Mg2(AsO4)F [Cc] | DFT-r2SCAN | m*_DOS (electrons): 0.46 m₀ | conduction band effective density of states N_c at 300 K: 7.8e+18 per cm³ | energy offset of the second conduction band from the first: 1.74 eV | effective mass of a hole (m*_h): 11 m₀ | DOS effective mass m*_DOS (holes): 11 m₀ | 300 K effective density of valence-band states N_V: 9.3e+20 per cm³
FeV(PO4)2 [#11] | r2SCAN+U | second-order elastic constant C46: -5.9 GPa
Y3Zn2Al7 [R-3m] | DFT-r2SCAN | bare intraband plasma frequency ħω_p: 3.13 eV | lowest volume plasmon energy E_p: 14.37 eV | plasmonic FOM (−Re ε/Im ε) at 633 nm: 0.14 | absorptance averaged over the solar spectrum in the opaque limit: 36 % | visible light transmission (VLT) through a 10 nm film: 15 % | energy width ΔE of the hyperbolic window: 0.00 eV
Fr2NaLaCl6 [#225] | r2SCAN+rVV10 | main component V_zz of the EFG tensor at Fr: 0.00 ×10²¹ V/m² | main component V_zz of the EFG tensor at Na: 0.00 ×10²¹ V/m² | main component V_zz of the EFG tensor at La: 0.00 ×10²¹ V/m² | main component V_zz of the EFG tensor at Cl: 1.54 ×10²¹ V/m² | electric field gradient asymmetry η at the chlorine nucleus: 0.00 | Cl NQCC (absolute value): 3.04 MHz
In6Se7 [#11] | r2SCAN+rVV10 | average Bader charge of In: 1.01 e | average Bader charge of Se: -0.87 e
Sr3Au8Bi [R3m] | DFT-r2SCAN | Sr 4d PDOS at E_F (states/eV/Sr atom): 0.33 | Au 5d PDOS at E_F (states/eV/Au atom): 0.083 | Bi 6s PDOS at E_F (states/eV/Bi atom): 0.027 | Bi 6p PDOS at E_F (states/eV/Bi atom): 0.49
Sr5Cr3O12F [#4] | r2SCAN+U | main component V_zz of the EFG tensor at F: -0.91 ×10²¹ V/m² | electric field gradient asymmetry η at the fluorine nucleus: 0.02
Fe(SeO3)F [#14] | r2SCAN+U | second-order elastic constant C46: 2.3 GPa
Ta2VSe6 [C2/m] | r2SCAN+rVV10 | logarithmic derivative of the magnetic moment with respect to volume: 0.84 | bulk modulus: 28.1 GPa
NaTl2InCl6 [I4/m] | r2SCAN+rVV10 | effective mass of electrons: 0.78 m₀
LaYMg6 [#187] | DFT-r2SCAN | ρλ product along the least favorable axis: 23.4 ×10⁻¹⁶ Ω m²
Cu2MnCr3S8 [#53] | DFT-r2SCAN | volume: 17.0 Å^3/atom
C10H2I2O2S2 [#14] | r2SCAN+rVV10 | O NQCC (absolute value): 10.9 MHz | highest zero-field quadrupole resonance frequency of the O nuclei: 3.25 MHz | main component V_zz of the EFG tensor at S: 16.5 ×10²¹ V/m² | electric field gradient asymmetry η at the sulfur nucleus: 0.42 | S NQCC (absolute value): 27.6 MHz | highest zero-field quadrupole resonance frequency of the S nuclei: 14.2 MHz
TlBa2NpO6 [#12] | DFT-r2SCAN | calculated band-gap energy: 0.73 eV
Ba3Zn2Ga3 [#12] | DFT-r2SCAN | imaginary part of the dielectric constant due to interband transitions at 3 eV: 8.0 | imaginary part of the dielectric constant due to interband transitions at 5 eV: 4.4
Co3Te8 [#148] | DFT-r2SCAN | DOS at E_F with SOC: 0.19 per eV per atom